Simulation summary

Crystal & Case & Functional & Remark & Result \\
\hline
a-Al₂O₃ (7.2 OH/nm²) & bis(ethylcyclopentadienyl)ruthenium adsorbed on a full inhibitor layer of acetylacetone (enol) (bound by Hacac + OH* → C5H7O2* + H2O; 3.6 per nm²), 1.11 nm² supercell, gas pressure 10 Pa & transition-state theory on r2SCAN+rVV10 & not checked against measurements; crowded by its periodic images; one patch of a glass that a learned potential made; the slab has a lower form; with estimated vibrations & log10 of the equilibrium fractional coverage by the intact molecule, ignoring reactions (250 °C) -8.3 \\
a-SiO₂ (4.1 OH/nm²) & tetrakis(dimethylamido)titanium adsorbed, 1.45 nm² supercell, gas pressure 10 Pa & transition-state theory on ωB97M-V//r2SCAN+rVV10 & not checked against measurements; one patch of a glass that a learned potential made; the slab has a lower form & log10 of the equilibrium fractional coverage by the intact molecule, ignoring reactions (250 °C) -5.4 \\
Mo (110), bare & MoCl5 adsorbed on a full inhibitor layer of trimethoxy(propyl)silane (bound by Si(nPr)(OMe)3 → SiC5H13O2* + CH2O* + ½ H2; 2.0 per nm²), 1.54 nm² supercell, gas pressure 10 Pa & transition-state theory on r2SCAN+rVV10 & not checked against measurements; the adsorbed precursor is ionized, so this holds only at about one per cell; with estimated vibrations & log10 of the equilibrium fractional coverage by the intact molecule, ignoring reactions (400 °C) 0.0 \\
Ru (0001), bare & HfCl4 adsorbed on a full inhibitor layer of trimethoxy(propyl)silane (bound by Si(nPr)(OMe)3 → SiC6H15O3* + ½ H2; 1.9 per nm²), less one molecule per cell,, 1.57 nm² supercell, gas pressure 10 Pa & transition-state theory on r2SCAN+rVV10 & not checked against measurements; with estimated vibrations & log10 of the equilibrium fractional coverage by the intact molecule, ignoring reactions (250 °C) 0.0 \\